{"formula": "substitutional Cl on Ti sites at the (011) twin boundary of C54-TiSi2", "case": "substituting on the most open Ti site, one solute atom per 1.13 nm², with a the shortest axis and c the longest", "xc": "r2SCAN", "remark": "not checked against measurements; the solute relaxes over 1 Å off that site", "E_seg vs. substitutional solute in bulk TiSi2 (E_seg < 0: segregation favored) [eV]": -1.19}